Task: estimate the r2SCAN+rVV10 result for SiH4 adsorbed on fluorinated anatase TiO2(001), with 4.7 terminal F per nm² (coverage 0.78 per nm², intact) (remark: the real surface's reconstruction is left out).
Answer: d_min(H_ads···Ti_surf), nonbonded 3.08 angstrom and largest adsorption-induced change in Si-H bond length 0.008 angstrom